DFT results

## VBrCl (P3m1)
r2SCAN+D3(BJ) results
remark: not the ground state
total magnetic moment per atom: 1.00 μB/atom

## V3Mn6AlGa2 (Immm)
PBEsol results
remark: doubtful
total magnetic moment per atom: 0.49 μB/atom